Computed values

HfTe2 (hafnium ditelluride) [P-3m1], nanosheet, 2-layer by PBE+D3(BJ) → electron work function 4.8 eV